Relaxed structures from a DFT study of the ligand transfer F* + AlH(CH3)2 → H* + AlF(CH3)2, which hands H to a top Ga atom (originally bonded to 5 F) on GaF3(01-12) at its fivefold site

They can include metastable forms and reference structures, such as a clean host or a free molecule. Learned potentials proposed many of the starting structures, and made any amorphous part.

A slab (AlC2F144Ga48H7), relaxed in r2SCAN+rVV10 with the first 56 atoms held:
202
Lattice="14.2072 0 0 0.9766 14.1736 0 0 0 30" pbc="T T F"
F 6.819 0.623 6
F 13.922 0.623 6
F 3.511 4.167 6.001
F 10.614 4.166 6
F 7.306 7.71 6
F 14.411 7.71 6
F 3.999 11.253 6
F 11.103 11.253 6
F 2.131 0.551 7.268
F 9.235 0.551 7.268
F 4.355 1.89 7.332
F 11.459 1.89 7.331
F 5.927 4.095 7.269
F 13.031 4.095 7.268
F 1.047 5.433 7.332
F 8.151 5.433 7.331
F 2.62 7.638 7.269
F 9.723 7.638 7.268
F 4.843 8.977 7.332
F 11.947 8.977 7.331
F 6.415 11.182 7.269
F 13.519 11.181 7.269
F 1.536 12.52 7.332
F 8.639 12.52 7.331
Ga 0.254 0.226 7.605
Ga 7.357 0.226 7.605
Ga 4.05 3.77 7.606
Ga 11.153 3.77 7.605
Ga 0.742 7.313 7.606
Ga 7.846 7.313 7.605
Ga 4.538 10.857 7.606
Ga 11.642 10.857 7.605
Ga 3.792 0.278 8.02
Ga 10.896 0.278 8.02
Ga 0.484 3.821 8.02
Ga 7.588 3.821 8.02
Ga 4.28 7.365 8.02
Ga 11.384 7.365 8.02
Ga 0.973 10.908 8.02
Ga 8.076 10.908 8.02
F 7.137 2.047 8.249
F 14.241 2.047 8.249
F 2.252 3.317 8.225
F 9.355 3.317 8.225
F 3.829 5.591 8.25
F 10.933 5.591 8.249
F 6.048 6.86 8.226
F 13.151 6.86 8.225
F 7.626 9.134 8.249
F 14.729 9.134 8.25
F 2.74 10.403 8.226
F 9.844 10.403 8.225
F 4.318 12.678 8.249
F 11.421 12.678 8.249
F 6.536 13.947 8.225
F 13.639 13.947 8.225
F 4.58 3.437 9.458
F 11.675 3.443 9.464
F 1.225 7.026 9.516
F 8.374 6.991 9.462
F 5.063 10.537 9.465
F 12.16 10.54 9.469
F 1.75 14.068 9.462
F 8.855 14.08 9.467
F 3.415 0.878 9.71
F 10.52 0.88 9.71
F 7.218 4.422 9.711
F 14.295 4.429 9.696
F 3.919 7.971 9.707
F 11.033 7.974 9.711
F 7.704 11.513 9.709
F 14.808 11.491 9.717
F 1.005 2.228 10.833
F 2.465 4.412 10.833
F 6.268 7.977 10.841
F 5.767 0.887 10.86
F 12.868 0.89 10.861
F 8.117 2.246 10.877
F 9.569 4.431 10.866
F 4.835 5.774 10.859
F 11.914 5.787 10.868
F 1.503 9.316 10.95
F 8.609 9.336 10.872
F 2.949 11.514 10.856
F 10.05 11.527 10.861
F 5.295 12.875 10.876
F 12.398 12.879 10.877
F 13.379 7.982 10.955
Ga 0.464 0.46 11.212
Ga 7.571 0.47 11.218
Ga 4.271 4.01 11.204
Ga 11.375 4.014 11.213
Ga 8.064 7.559 11.213
Ga 4.749 11.094 11.218
Ga 11.854 11.1 11.223
Ga 0.973 7.541 11.338
Ga 0.718 4 11.433
Ga 4.023 0.472 11.477
Ga 11.127 0.476 11.48
Ga 7.824 4.02 11.481
Ga 4.529 7.553 11.471
Ga 11.62 7.565 11.482
Ga 1.205 11.098 11.489
Ga 8.31 11.107 11.479
F 2.212 0.061 11.832
F 9.318 0.061 11.834
F 3.736 2.302 11.833
F 10.835 2.306 11.838
F 6.015 3.594 11.83
F 13.119 3.588 11.828
F 0.419 5.798 11.848
F 7.532 5.847 11.839
F 2.746 7.077 11.803
F 9.808 7.138 11.814
F 4.233 9.382 11.839
F 11.31 9.396 11.841
F 6.502 10.689 11.827
F 13.597 10.694 11.84
F 0.905 12.936 11.83
F 8.015 12.937 11.84
F 0.096 1.111 12.986
F 7.2 1.109 12.989
F 3.882 4.633 12.975
F 11.025 4.65 12.99
F 7.702 8.198 12.982
F 4.39 11.743 12.985
F 11.476 11.751 12.988
F 0.713 8.064 13.145
F 4.557 0.144 13.24
F 11.666 0.14 13.241
F 1.261 3.555 13.171
F 8.369 3.68 13.236
F 5.119 7.204 13.204
F 12.115 7.205 13.233
F 1.762 10.812 13.233
F 8.842 10.772 13.239
F 1.54 5.854 14.347
F 3.035 8.128 14.336
F 6.282 4.579 14.431
F 10.058 8.117 14.45
F 13.852 11.709 14.445
F 9.576 1.033 14.467
F 2.474 1.059 14.453
F 4.861 2.449 14.478
F 11.955 2.447 14.456
F 8.651 5.986 14.485
F 5.375 9.548 14.473
F 12.427 9.547 14.477
F 6.758 11.681 14.459
F 2.047 13.092 14.463
F 9.134 13.081 14.479
F 13.397 4.529 14.582
Ga 0.68 0.703 14.67
Ga 7.772 0.701 14.677
Ga 4.486 4.246 14.655
Ga 11.556 4.234 14.684
Ga 8.26 7.789 14.676
Ga 4.956 11.337 14.676
Ga 12.062 11.343 14.673
Ga 1.023 4.182 14.96
Ga 1.281 7.71 14.96
Ga 4.759 7.788 15.045
Ga 4.277 0.683 15.096
Ga 11.379 0.684 15.093
Ga 8.072 4.226 15.092
Ga 11.869 7.772 15.079
Ga 1.45 11.319 15.089
Ga 8.558 11.313 15.098
F 13.659 7.276 15.311
F 6.127 0.254 15.379
F 13.249 0.29 15.384
F 7.607 2.376 15.43
F 2.837 3.777 15.381
F 9.917 3.768 15.377
F 4.303 5.915 15.394
F 11.394 5.895 15.441
F 6.615 7.338 15.364
F 0.951 9.533 15.376
F 8.106 9.464 15.437
F 3.321 10.885 15.377
F 10.415 10.899 15.376
F 4.791 13.017 15.434
F 11.9 13.02 15.446
F 0.546 2.406 15.459
H 1.736 7.299 16.453
F 3.905 1.264 16.696
F 11.057 1.28 16.698
F 0.761 4.83 16.696
F 7.706 4.776 16.702
F 4.405 8.302 16.676
F 11.481 8.306 16.694
F 1.128 11.95 16.683
F 8.202 11.879 16.705
H 3.889 5.871 17.848
Al 1.332 6.152 17.814
H 13.158 7.111 18.049
C 3.059 5.636 18.514
H 3.092 4.564 18.732
C 13.995 6.882 18.71
H 14.248 7.805 19.239
H 3.255 6.163 19.452
H 13.634 6.179 19.467

A slab (AlC2F144Ga48H7), relaxed in r2SCAN+rVV10 with the first 56 atoms held:
202
Lattice="14.2072 0 0 0.9766 14.1736 0 0 0 30" pbc="T T F"
F 6.819 0.623 6
F 13.922 0.623 6
F 3.511 4.167 6.001
F 10.614 4.166 6
F 7.306 7.71 6
F 14.411 7.71 6
F 3.999 11.253 6
F 11.103 11.253 6
F 2.131 0.551 7.268
F 9.235 0.551 7.268
F 4.355 1.89 7.332
F 11.459 1.89 7.331
F 5.927 4.095 7.269
F 13.031 4.095 7.268
F 1.047 5.433 7.332
F 8.151 5.433 7.331
F 2.62 7.638 7.269
F 9.723 7.638 7.268
F 4.843 8.977 7.332
F 11.947 8.977 7.331
F 6.415 11.182 7.269
F 13.519 11.181 7.269
F 1.536 12.52 7.332
F 8.639 12.52 7.331
Ga 0.254 0.226 7.605
Ga 7.357 0.226 7.605
Ga 4.05 3.77 7.606
Ga 11.153 3.77 7.605
Ga 0.742 7.313 7.606
Ga 7.846 7.313 7.605
Ga 4.538 10.857 7.606
Ga 11.642 10.857 7.605
Ga 3.792 0.278 8.02
Ga 10.896 0.278 8.02
Ga 0.484 3.821 8.02
Ga 7.588 3.821 8.02
Ga 4.28 7.365 8.02
Ga 11.384 7.365 8.02
Ga 0.973 10.908 8.02
Ga 8.076 10.908 8.02
F 7.137 2.047 8.249
F 14.241 2.047 8.249
F 2.252 3.317 8.225
F 9.355 3.317 8.225
F 3.829 5.591 8.25
F 10.933 5.591 8.249
F 6.048 6.86 8.226
F 13.151 6.86 8.225
F 7.626 9.134 8.249
F 14.729 9.134 8.25
F 2.74 10.403 8.226
F 9.844 10.403 8.225
F 4.318 12.678 8.249
F 11.421 12.678 8.249
F 6.536 13.947 8.225
F 13.639 13.947 8.225
F 4.579 3.434 9.457
F 11.669 3.447 9.465
F 1.229 7.029 9.515
F 8.379 6.991 9.461
F 5.066 10.533 9.464
F 12.16 10.539 9.469
F 1.751 14.069 9.461
F 8.853 14.079 9.467
F 3.417 0.875 9.711
F 10.517 0.877 9.71
F 7.216 4.423 9.71
F 14.313 4.413 9.708
F 3.903 7.996 9.692
F 11.035 7.968 9.716
F 7.701 11.511 9.71
F 14.808 11.49 9.716
F 2.464 4.413 10.845
F 4.833 5.776 10.827
F 6.273 7.981 10.818
F 5.766 0.884 10.862
F 12.866 0.885 10.856
F 1.013 2.228 10.854
F 8.113 2.247 10.88
F 9.562 4.432 10.865
F 11.911 5.788 10.877
F 1.508 9.315 10.949
F 8.608 9.336 10.878
F 2.954 11.505 10.855
F 10.049 11.524 10.86
F 5.296 12.869 10.881
F 12.396 12.876 10.879
F 13.381 7.988 10.959
Ga 0.464 0.461 11.212
Ga 7.57 0.47 11.219
Ga 4.266 4.01 11.2
Ga 11.371 4.013 11.219
Ga 8.067 7.558 11.211
Ga 4.753 11.091 11.214
Ga 11.854 11.098 11.223
Ga 0.973 7.54 11.338
Ga 4.529 7.552 11.424
Ga 4.021 0.471 11.479
Ga 11.126 0.475 11.481
Ga 0.719 3.997 11.471
Ga 7.821 4.022 11.481
Ga 11.624 7.563 11.491
Ga 1.204 11.096 11.487
Ga 8.311 11.109 11.479
F 2.214 0.05 11.827
F 9.315 0.057 11.831
F 3.738 2.301 11.836
F 10.827 2.302 11.837
F 6.012 3.602 11.828
F 13.111 3.578 11.82
F 0.414 5.806 11.844
F 7.527 5.853 11.837
F 2.758 7.083 11.8
F 9.805 7.143 11.823
F 4.254 9.373 11.847
F 11.308 9.395 11.841
F 6.503 10.685 11.829
F 13.598 10.691 11.841
F 0.907 12.931 11.826
F 8.014 12.935 11.844
F 0.091 1.095 12.981
F 7.199 1.109 12.989
F 10.991 4.641 12.989
F 3.905 4.661 12.964
F 7.685 8.197 12.989
F 4.383 11.72 12.991
F 11.47 11.744 12.989
F 5.166 7.193 13.149
F 0.733 8.075 13.143
F 4.557 0.122 13.236
F 11.656 0.139 13.241
F 1.259 3.593 13.21
F 8.341 3.691 13.247
F 12.124 7.211 13.243
F 1.771 10.819 13.231
F 8.837 10.766 13.242
F 1.568 5.887 14.338
F 3.08 8.17 14.32
F 2.478 1.037 14.445
F 4.871 2.438 14.429
F 13.369 4.552 14.444
F 10.061 8.114 14.45
F 6.747 11.663 14.44
F 13.846 11.706 14.444
F 9.569 1.033 14.459
F 11.94 2.445 14.487
F 6.258 4.583 14.474
F 8.609 5.999 14.501
F 12.427 9.547 14.481
F 2.044 13.089 14.48
F 9.128 13.077 14.488
Ga 4.463 4.229 14.649
F 5.365 9.541 14.601
Ga 0.67 0.707 14.672
Ga 7.771 0.704 14.679
Ga 11.567 4.246 14.68
Ga 8.268 7.798 14.676
Ga 12.053 11.337 14.675
Ga 4.947 11.366 14.685
Ga 4.78 7.752 14.933
Ga 0.981 4.227 15.044
Ga 1.283 7.686 14.956
Ga 4.275 0.702 15.086
Ga 11.375 0.681 15.1
Ga 8.065 4.22 15.111
Ga 11.883 7.767 15.1
Ga 1.437 11.323 15.08
Ga 8.555 11.316 15.094
F 13.677 7.298 15.344
F 6.127 0.252 15.372
F 13.232 0.257 15.373
F 0.523 2.377 15.431
F 7.605 2.376 15.446
F 2.852 3.776 15.375
F 9.912 3.792 15.374
F 11.389 5.907 15.444
F 4.297 5.952 15.359
F 6.584 7.376 15.39
F 0.974 9.528 15.354
F 8.098 9.46 15.445
F 3.325 10.89 15.4
F 10.401 10.894 15.379
F 11.884 13.009 15.441
F 4.801 13.03 15.456
H 1.833 7.351 16.431
F 11.012 1.238 16.709
F 3.936 1.299 16.686
F 0.66 4.776 16.671
F 7.681 4.789 16.714
F 4.304 8.206 16.685
F 11.467 8.336 16.695
F 1.132 11.911 16.696
F 8.153 11.856 16.7
Al 2.985 7.62 17.805
H 2.858 5.074 17.908
H 2.091 10.014 18.085
H 4.523 5.62 18.167
C 3.474 5.839 18.387
C 2.265 9.151 18.732
H 1.31 8.906 19.203
H 3.341 5.721 19.465
H 2.938 9.472 19.533

A slab (AlC2F144Ga48H7), relaxed in r2SCAN+rVV10 with the first 56 atoms held:
202
Lattice="14.2072 0 0 0.9766 14.1736 0 0 0 30" pbc="T T F"
F 6.819 0.623 6
F 13.922 0.623 6
F 3.511 4.167 6.001
F 10.614 4.166 6
F 7.306 7.71 6
F 14.411 7.71 6
F 3.999 11.253 6
F 11.103 11.253 6
F 2.131 0.551 7.268
F 9.235 0.551 7.268
F 4.355 1.89 7.332
F 11.459 1.89 7.331
F 5.927 4.095 7.269
F 13.031 4.095 7.268
F 1.047 5.433 7.332
F 8.151 5.433 7.331
F 2.62 7.638 7.269
F 9.723 7.638 7.268
F 4.843 8.977 7.332
F 11.947 8.977 7.331
F 6.415 11.182 7.269
F 13.519 11.181 7.269
F 1.536 12.52 7.332
F 8.639 12.52 7.331
Ga 0.254 0.226 7.605
Ga 7.357 0.226 7.605
Ga 4.05 3.77 7.606
Ga 11.153 3.77 7.605
Ga 0.742 7.313 7.606
Ga 7.846 7.313 7.605
Ga 4.538 10.857 7.606
Ga 11.642 10.857 7.605
Ga 3.792 0.278 8.02
Ga 10.896 0.278 8.02
Ga 0.484 3.821 8.02
Ga 7.588 3.821 8.02
Ga 4.28 7.365 8.02
Ga 11.384 7.365 8.02
Ga 0.973 10.908 8.02
Ga 8.076 10.908 8.02
F 7.137 2.047 8.249
F 14.241 2.047 8.249
F 2.252 3.317 8.225
F 9.355 3.317 8.225
F 3.829 5.591 8.25
F 10.933 5.591 8.249
F 6.048 6.86 8.226
F 13.151 6.86 8.225
F 7.626 9.134 8.249
F 14.729 9.134 8.25
F 2.74 10.403 8.226
F 9.844 10.403 8.225
F 4.318 12.678 8.249
F 11.421 12.678 8.249
F 6.536 13.947 8.225
F 13.639 13.947 8.225
F 4.527 3.483 9.527
F 11.677 3.454 9.462
F 1.237 7.021 9.495
F 8.369 6.993 9.464
F 5.059 10.51 9.459
F 12.158 10.543 9.468
F 1.749 14.075 9.46
F 8.864 14.067 9.46
F 3.425 0.867 9.711
F 10.526 0.887 9.708
F 7.25 4.425 9.712
F 14.342 4.449 9.695
F 3.892 7.965 9.704
F 11.006 7.98 9.705
F 7.693 11.504 9.71
F 14.799 11.502 9.71
F 1.025 2.241 10.845
F 6.246 7.953 10.84
F 2.945 11.495 10.849
F 5.291 12.837 10.849
F 5.779 0.856 10.859
F 12.878 0.9 10.861
F 8.168 2.227 10.853
F 9.596 4.46 10.876
F 4.821 5.753 10.928
F 11.907 5.808 10.866
F 13.354 8.007 10.903
F 1.493 9.329 10.92
F 8.587 9.325 10.887
F 10.04 11.52 10.853
F 12.401 12.886 10.874
F 2.496 4.43 11.026
Ga 0.476 0.473 11.214
Ga 7.589 0.465 11.209
Ga 11.384 4.024 11.219
Ga 8.046 7.542 11.218
Ga 4.743 11.071 11.205
Ga 11.847 11.113 11.219
Ga 0.942 7.558 11.284
Ga 0.717 4.019 11.44
Ga 4.31 3.977 11.366
Ga 4.499 7.529 11.445
Ga 4.034 0.435 11.47
Ga 11.136 0.489 11.475
Ga 7.859 4.001 11.478
Ga 11.603 7.582 11.473
Ga 1.192 11.111 11.48
Ga 8.301 11.101 11.477
F 2.216 0.023 11.806
F 9.335 0.047 11.829
F 10.834 2.315 11.84
F 6.089 3.5 11.795
F 13.118 3.576 11.778
F 7.536 5.831 11.84
F 14.58 5.834 11.81
F 2.708 7.107 11.816
F 9.793 7.154 11.83
F 11.296 9.413 11.835
F 6.492 10.676 11.83
F 13.587 10.701 11.838
F 0.9 12.944 11.822
F 8.028 12.927 11.842
F 3.732 2.242 11.864
F 4.243 9.358 11.85
F 0.112 1.105 12.992
F 7.232 1.097 12.978
F 11.163 4.669 13.023
F 7.632 8.189 12.991
F 4.355 11.683 12.986
F 11.452 11.769 12.984
F 0.634 8.147 13.073
F 11.681 0.15 13.236
F 1.038 3.596 13.212
F 8.494 3.664 13.202
F 4.164 4.52 13.178
F 5.078 7.202 13.206
F 12.11 7.265 13.23
F 1.741 10.83 13.229
F 8.827 10.752 13.244
F 5.546 14.129 13.198
F 5.016 2.217 14.241
F 6.434 4.617 14.327
F 1.413 5.936 14.266
F 2.987 8.26 14.284
F 2.507 0.977 14.375
F 12.039 2.476 14.414
F 10.011 8.181 14.437
F 6.725 11.643 14.416
F 13.822 11.751 14.422
F 9.597 1.031 14.463
F 8.666 6.04 14.459
F 12.397 9.592 14.493
F 2.034 13.106 14.487
F 9.145 13.068 14.475
Ga 0.712 0.747 14.683
Ga 7.79 0.702 14.671
Ga 11.638 4.25 14.74
Ga 8.209 7.794 14.678
F 5.33 9.548 14.7
Ga 4.919 11.37 14.684
Ga 12.03 11.389 14.676
Ga 1.181 7.781 14.836
Ga 4.686 7.794 14.945
Ga 4.324 0.639 15.013
F 2.828 3.521 15.011
Ga 4.733 3.932 14.99
Ga 1.141 4.213 15.011
Ga 8.129 4.239 15.047
Ga 11.414 0.722 15.073
F 13.465 4.534 15.089
Ga 11.809 7.82 15.077
Ga 8.532 11.316 15.08
Ga 1.406 11.369 15.077
F 13.622 7.354 15.336
F 0.901 9.575 15.347
F 6.177 0.197 15.397
F 13.27 0.31 15.379
F 7.64 2.385 15.418
F 9.98 3.763 15.352
F 11.366 5.947 15.397
F 3.849 6.038 15.425
F 6.495 7.336 15.376
F 3.283 10.908 15.391
F 10.387 10.928 15.392
F 0.613 2.402 15.541
F 8.043 9.449 15.452
F 4.807 13.005 15.486
F 11.898 13.059 15.459
H 1.702 7.477 16.362
F 3.923 1.246 16.601
F 1.664 5.076 16.631
F 11.099 1.355 16.666
F 7.912 4.84 16.675
F 4.086 7.965 16.694
F 11.421 8.338 16.697
F 8.121 11.844 16.687
F 1.079 11.933 16.696
C 5.069 3.948 16.898
Al 2.909 6.432 16.962
H 5.74 3.127 17.15
H 5.547 4.874 17.211
H 4.131 3.778 17.425
C 3.196 6.252 18.851
H 4.259 6.259 19.099
H 2.751 5.347 19.264
H 2.748 7.108 19.364

A slab (F143Ga48H), relaxed in r2SCAN+rVV10 with the first 56 atoms held:
192
Lattice="14.2072 0 0 0.9766 14.1736 0 0 0 30" pbc="T T F"
F 6.819 0.623 6
F 13.922 0.623 6
F 3.511 4.167 6.001
F 10.614 4.166 6
F 7.306 7.71 6
F 14.411 7.71 6
F 3.999 11.253 6
F 11.103 11.253 6
F 2.131 0.551 7.268
F 9.235 0.551 7.268
F 4.355 1.89 7.332
F 11.459 1.89 7.331
F 5.927 4.095 7.269
F 13.031 4.095 7.268
F 1.047 5.433 7.332
F 8.151 5.433 7.331
F 2.62 7.638 7.269
F 9.723 7.638 7.268
F 4.843 8.977 7.332
F 11.947 8.977 7.331
F 6.415 11.182 7.269
F 13.519 11.181 7.269
F 1.536 12.52 7.332
F 8.639 12.52 7.331
Ga 0.254 0.226 7.605
Ga 7.357 0.226 7.605
Ga 4.05 3.77 7.606
Ga 11.153 3.77 7.605
Ga 0.742 7.313 7.606
Ga 7.846 7.313 7.605
Ga 4.538 10.857 7.606
Ga 11.642 10.857 7.605
Ga 3.792 0.278 8.02
Ga 10.896 0.278 8.02
Ga 0.484 3.821 8.02
Ga 7.588 3.821 8.02
Ga 4.28 7.365 8.02
Ga 11.384 7.365 8.02
Ga 0.973 10.908 8.02
Ga 8.076 10.908 8.02
F 7.137 2.047 8.249
F 14.241 2.047 8.249
F 2.252 3.317 8.225
F 9.355 3.317 8.225
F 3.829 5.591 8.25
F 10.933 5.591 8.249
F 6.048 6.86 8.226
F 13.151 6.86 8.225
F 7.626 9.134 8.249
F 14.729 9.134 8.25
F 2.74 10.403 8.226
F 9.844 10.403 8.225
F 4.318 12.678 8.249
F 11.421 12.678 8.249
F 6.536 13.947 8.225
F 13.639 13.947 8.225
F 4.574 3.449 9.467
F 11.672 3.448 9.465
F 1.261 6.995 9.468
F 8.367 6.993 9.474
F 5.06 10.535 9.467
F 12.16 10.531 9.466
F 1.751 14.075 9.464
F 8.854 14.077 9.467
F 3.423 0.877 9.712
F 10.522 0.879 9.71
F 7.221 4.422 9.712
F 14.318 4.422 9.707
F 3.922 7.963 9.714
F 11.007 7.963 9.71
F 7.705 11.505 9.712
F 14.806 11.507 9.71
F 5.77 0.884 10.863
F 12.87 0.886 10.859
F 1.013 2.236 10.859
F 8.121 2.24 10.876
F 2.467 4.428 10.856
F 9.568 4.431 10.863
F 4.821 5.784 10.885
F 11.915 5.786 10.878
F 6.264 7.969 10.895
F 13.364 7.973 10.864
F 1.505 9.33 10.868
F 8.609 9.325 10.88
F 2.952 11.52 10.857
F 10.052 11.51 10.859
F 5.301 12.871 10.878
F 12.399 12.872 10.872
Ga 0.468 0.465 11.217
Ga 7.573 0.465 11.22
Ga 4.268 4.009 11.222
Ga 11.371 4.007 11.219
Ga 0.966 7.552 11.23
Ga 8.072 7.55 11.231
Ga 4.752 11.096 11.221
Ga 11.857 11.097 11.217
Ga 4.026 0.47 11.483
Ga 11.13 0.472 11.48
Ga 0.723 4.009 11.472
Ga 7.826 4.012 11.482
Ga 4.513 7.557 11.49
Ga 11.628 7.56 11.472
Ga 1.209 11.1 11.48
Ga 8.309 11.1 11.482
F 9.321 0.049 11.825
F 2.217 0.051 11.826
F 3.737 2.299 11.84
F 10.833 2.3 11.841
F 6.019 3.592 11.828
F 13.117 3.586 11.815
F 0.419 5.835 11.827
F 7.541 5.842 11.848
F 2.711 7.126 11.821
F 9.826 7.144 11.849
F 4.217 9.387 11.838
F 11.326 9.382 11.841
F 6.502 10.679 11.828
F 13.602 10.68 11.823
F 0.909 12.931 11.831
F 8.018 12.928 11.842
F 0.1 1.096 12.986
F 7.207 1.1 12.991
F 3.905 4.635 12.995
F 11.004 4.651 12.99
F 0.617 8.188 12.985
F 7.738 8.188 13.008
F 4.39 11.73 12.991
F 11.477 11.733 12.983
F 4.566 0.13 13.238
F 11.666 0.127 13.235
F 1.271 3.62 13.208
F 8.368 3.668 13.238
F 12.178 7.21 13.243
F 1.75 10.777 13.229
F 8.848 10.758 13.24
F 5.003 7.221 13.26
F 9.578 1.016 14.445
F 13.387 4.55 14.39
F 1.531 5.925 14.38
F 12.443 9.523 14.424
F 13.851 11.673 14.426
F 2.476 1.018 14.452
F 4.86 2.43 14.49
F 11.959 2.432 14.471
F 6.277 4.554 14.455
F 8.656 5.977 14.469
F 5.294 9.508 14.474
F 6.751 11.62 14.473
F 2.031 13.068 14.475
F 9.135 13.062 14.473
F 2.873 8.042 14.576
F 10.098 8.07 14.624
Ga 0.673 0.689 14.679
Ga 7.779 0.687 14.681
Ga 4.474 4.227 14.687
Ga 11.595 4.23 14.671
Ga 1.038 7.726 14.732
Ga 8.26 7.764 14.71
Ga 4.942 11.309 14.687
Ga 12.063 11.328 14.669
Ga 4.274 0.665 15.1
Ga 11.379 0.671 15.096
Ga 0.985 4.211 15.056
Ga 8.08 4.213 15.094
Ga 4.714 7.751 15.121
Ga 11.944 7.757 15.077
Ga 1.44 11.301 15.098
Ga 8.562 11.3 15.098
H 13.817 7.346 15.342
F 6.135 0.239 15.375
F 13.232 0.246 15.373
F 0.517 2.37 15.427
F 7.634 2.364 15.44
F 2.827 3.767 15.375
F 9.948 3.813 15.374
F 6.602 7.323 15.36
F 8.109 9.448 15.441
F 0.949 9.492 15.405
F 3.297 10.875 15.385
F 10.426 10.854 15.367
F 4.801 12.989 15.434
F 11.892 12.998 15.434
F 4.317 5.889 15.464
F 11.517 5.91 15.455
F 0.574 4.835 16.632
F 3.91 1.219 16.708
F 11.011 1.249 16.694
F 7.735 4.79 16.698
F 4.454 8.329 16.739
F 11.906 8.305 16.723
F 1.065 11.898 16.689
F 8.232 11.867 16.707
